Calculated properties

compound, symmetry, case, functional, mean nearest-neighbour (NN) spacing [Å], geometric slab thickness excluding atomic radii [Å], minimum atomic pair distance r_min [Å]
Al3PdIr2Zr3, P-62m, "(10-10) slab, 6.2 Å thick film", r²SCAN, 2.607, 4.713, 2.535